Simulation summary

crystal; space group; method; result; lab value
Tl3Ba2NpS6; No. 12; r2SCAN+rVV10; "electric field gradient (EFG) Vzz at barium nuclei 7.21 ×10²¹ V/m²; quadrupole asymmetry parameter for barium 0.34; magnitude of the Ba quadrupole coupling constant 41.2 MHz; highest NQR transition frequency for Ba 21.0 MHz"; -
MoO(PO4); No. 62; r2SCAN+U; "electron effective mass for density of states calculations 2.3 m0; effective density of states at the conduction band edge at 300 K 8.6e+19 cm^-3; E(next same-spin CB) − E(lowest CB) 0.19 eV; hole eff. mass 6.5 m0; valence-band density-of-states effective mass 8.0 m0; valence-band effective DOS at 300 K 5.6e+20 cm^-3"; -
Ba2GaSb2; No. 12; r2SCAN+rVV10; "plasma frequency ωp 2.04 eV; root mean square (RMS) electron velocity on the Fermi surface 2.98 ×10⁵ m/s; λ × ρ0 38.1 ×10⁻¹⁶ Ω m²; lowest Drude plasma frequency 0.96 eV; largest principal plasma frequency 2.78 eV; resistivity–mean free path product along the best axis 22.1 ×10⁻¹⁶ Ω m²"; -
MgPd6Si4; No. 187; r2SCAN; "PDOS(EF) of palladium 4d orbitals per eV per atom of Pd 0.17; PDOS(EF) of silicon 3p orbitals per eV per atom of Si 0.38"; -
Sm2ReO5; No. 85; r2SCAN; "electron effective mass for density of states calculations 1.1 m0; effective density of states at the conduction band edge at 300 K 2.9e+19 cm^-3; energy separation between the two lowest conduction bands 0.24 eV; hole eff. mass 2.6 m0; valence-band density-of-states effective mass 4.6 m0; valence-band effective DOS at 300 K 2.5e+20 cm^-3"; -
Zr2GeN; No. 194; r2SCAN; "N 2p electron count per atom (filled states) 4.0; EF-referenced center of mass of the occupied N 2p partial DOS -5.50 eV"; -
AgZnPS4; No. 82; r2SCAN; VB1–VB2 splitting 0.33 eV; -
C14H14O3; No. 2; r2SCAN+rVV10; "distance between the nearest hydrogen and oxygen atoms 0.98 Å; distance between the nearest carbon and hydrogen atoms 1.08 Å; distance between the nearest carbon and oxygen atoms 1.26 Å; C–C nearest-neighbor distance 1.37 Å"; -
chondrodite Mg5Si2O8F2; -; r2SCAN; "shear modulus μ 78.0 GPa; E 194 GPa; ν 0.24; calculated density 3.21 g/cc; bulk modulus B 124 GPa; universal anisotropy 0.12"; density = 3.136 g/cm³ (chondrodite, 298 K, X-ray diffraction)
Nb5Rh4Ir; P4/mmm; r2SCAN; "bare conduction-electron plasma energy Ep 7.19 eV; smallest principal Drude plasma energy ħω_p 6.75 eV; lowest plasmon energy 12.31 eV; fraction of incident sunlight absorbed by an opaque specimen 34 %; fraction of daylight transmitted by a 10-nm-thick film 12 %; width of the photon-energy range with hyperbolic dispersion 0.00 eV"; -
NbCoIrAl; No. 216; r2SCAN; "L* (CIELAB colour) 76; CIE a* 3; color parameter b* -5; C*ab 6"; -
Cs3Hg2F7; No. 139; r2SCAN; "Cs 5p electron count per atom (filled states) 6.0; occupied Cs 5p band center relative to the valence band maximum -6.26 eV; Hg 5d electron count per atom (filled states) 9.9; occupied Hg 5d band center relative to the valence band maximum -4.32 eV; F 2p electron count per atom (filled states) 5.8; occupied F 2p band center relative to the valence band maximum -2.46 eV"; -
Cu3Te2; No. 11; r2SCAN; "reflectivity for light of wavelength 450 nm 37 %; reflectivity for light of wavelength 550 nm 31 %; reflectivity for light of wavelength 633 nm 24 %; reflectivity for light of wavelength 650 nm 23 %"; -
HfRhAu2; No. 63; r2SCAN; "reflectivity for light of wavelength 450 nm 56 %; reflectivity for light of wavelength 550 nm 56 %; reflectivity for light of wavelength 633 nm 52 %; reflectivity for light of wavelength 650 nm 52 %"; -
Ca3Ru2Ga9; No. 71; r2SCAN; "electric field gradient (EFG) Vzz at ruthenium nuclei -3.91 ×10²¹ V/m²; quadrupole asymmetry parameter for ruthenium 0.99; magnitude of the Ru quadrupole coupling constant 43.5 MHz; highest NQR transition frequency for Ru 11.5 MHz"; -
ScTi2V; No. 123; r2SCAN; "average Sc Bader charge 1.09 e; average Ti Bader charge -0.06 e; average V Bader charge -0.96 e"; -